DFT results

diamond cubic Si in Fd-3m, Zn at an interstitial site (Zn(i)), in its lowest form at each charge | DD-r2SCAN | charge-state transition level (0/+) referenced to the VBM 0.63 eV | linear pressure coefficient of ε(+1/0) − E_VBM -5 meV/GPa | pressure dependence of the (+1/0) level depth below EC, d(EC − ET)/dP -12 meV/GPa
Si-Sn bond breaking by H2O in the water-solvated Si(OH)3-SnH3 cluster model of SiGeSn, 3 further explicit waters, in pure water, associative path | PBE0-D3(BJ)/SMD//B3LYP-D4 (remark: this method missed its lab check) | ΔG(separated reactants → reactant complex) at 25 °C 6.2 kJ mol⁻¹ | Gibbs free energy of the first transition state (Si-O bond formation) relative to the separated reactants at 25 °C 59.8 kJ mol⁻¹ | ΔG for forming the first intermediate, an adduct, from the separate reactants at 25 °C 48.6 kJ mol⁻¹ | ΔG_TS2 relative to the free reactants (Si-Sn breaking, T = 25 °C) 59.9 kJ mol⁻¹ | ΔG of the second intermediate vs. separated reactants (bond broken, new group bound to the center, 25 °C) 28.1 kJ mol⁻¹ | Gibbs energy ΔG of transition state 3 (silicon–oxygen bond formation) at 25 °C with respect to the reactants at infinite separation 54.8 kJ mol⁻¹